Task: estimate the N12 result for Pb5SnSe3Te3 (Cm).
Answer: computed widest gap near the Fermi level 0.530 eV and computed gap between filled and empty levels 0.530 eV

Task: estimate the HSE06 result for CuGa5Te8 (C2).
Answer: computed widest gap near the Fermi level 0.850 eV and computed gap between filled and empty levels 0.850 eV

Task: estimate the PBEsol result for the Re_Fe defect in L12 Fe3Ge (4.17% Re).
Answer: lattice constant a 3.606 Å, mean distance from the doped site to its 12 nearest neighbours 2.589 Å and change in volume per atom 1.913 %

Q: What does PBEsol give for the neutral Pb_Se defect in Li2PbGeSe4 (I-42m) (32-atom cell)?
A: The mean outward shift of the defect site's first shell of neighbours is 0.603 Å and the largest shift of a host atom is 1.175 Å.

Q: What does HSE06 give for a (110)-cut slab of Mn2CoZn (about 8 Å thick) (remark: doubtful)?
A: The work function is 4.1 eV.

Q: What does HSE06 give for a neutral Cu vacancy (next to 4 Ag, 6 Cu and 2 Ni) in NiAgCu6 (Pm) (32-atom cell)?
A: The density of states within about 0.4 eV of the Fermi level is 0.274 states/eV per atom.

Task: estimate the PET-OMat-S (machine-learned potential) result for Nb6PtAl (Pm-3).
Answer: formation energy -0.3 eV/atom

Q: What does r2SCAN give for a neutral Te vacancy in AgInTe2 (P-4m2) (32-atom cell, from the pure elements)?
A: The formation energy is 2.1 eV.

Task: estimate the LDA result for Sn substituting for Ge (10-fold site) in LaGe5 (Immm) (1 in 20) (remark: doubtful: it includes the strain energy of another functional's geometry).
Answer: substitution energy 0.1 eV

Q: What does HSE03 give for the BaMg3Ga2 (110) surface (C2/m) (8.8 Å film)?
A: The density of states within about 0.2 eV of the Fermi level is 0.565 states/eV per atom.

Task: estimate the LDA result for Ba3AlO (Pm-3m).
Answer: formation energy -1.3 eV/atom

Task: estimate the LAK result for the PbSnSTe (010) surface (P2_1/m) (4.3 Å film) (remark: doubtful: it includes the strain energy of another functional's geometry).
Answer: surface energy 0.1 J/m2

Task: estimate the HSE06 result for the Br_Se defect in ordered MgSe0.25Te0.75 (R3m) (1 in 4) (remark: doubtful: it includes the strain energy of another functional's geometry).
Answer: substitution energy 1.8 eV

Q: What does HSE06 give for Fe2NiZnN (P4/mmm)?
A: The density of states within about 0.4 eV of the Fermi level is 0.172 states/eV per atom, the spin polarisation near the Fermi level is -30.33 % and the largest spin moment on one atom is 2.740 μB.

Task: estimate the r²SCAN+rVV10 result for CoPt4Cu7 (P2/m) (remark: doubtful: it includes the strain energy of another functional's geometry).
Answer: energy of mixing from Co5Cu7 and Pt5Cu7 in the Cmmm structure -44.51 meV/atom

Task: estimate the r2SCAN result for FePd3Cu (C2/m).
Answer: net magnetic moment 0.8 μB/atom

Q: What does r2SCAN give for the neutral V_Mg defect in MgRuCo2C (P4/mmm) (30-atom cell)?
A: The density of states within about 0.4 eV of the Fermi level is 0.603 states/eV per atom, the spin polarisation near the Fermi level is -51.55 %, the net spin moment of the cell is 15.5 μB and the largest spin moment on one atom is 1.489 μB.

Q: What does r2SCAN give for CoRhCu2Al4 (Cmm2)?
A: The volume is 13 Å³/atom.

Task: estimate the PBEsol result for Ir2Ni3 (R-3m).
Answer: elastic constant C13 152.1 GPa, elastic constant C33 466.2 GPa, elastic constant C44 128.7 GPa, largest spin moment on one atom 0.222 μB, Poisson's ratio (Hill average) 0.286 and longitudinal speed of sound in a polycrystal 5.507 km/s

Task: estimate the PBEsol result for ordered Ga0.2Al0.8Sb (I-4m2) (remark: doubtful).
Answer: static dielectric constant 15

Q: What does PBEsol give for the Ti2MoAl3 (100) surface (Cmmm) (8.1 Å film)?
A: The work function is 4.2 eV.

Task: estimate the PBEsol result for NiCuZnAl (P4mm).
Answer: bulk modulus 151 GPa

Q: What does HSE06 give for ordered Ta0.5Nb0.5W3 (Imm2)?
A: The computed band gap is 0.0 eV.

Task: estimate the B3LYP result for a neutral Se vacancy in CdHg2SeTe2 (Cm) (36-atom cell).
Answer: computed widest gap near the Fermi level 1.556 eV and computed gap between filled and empty levels 1.556 eV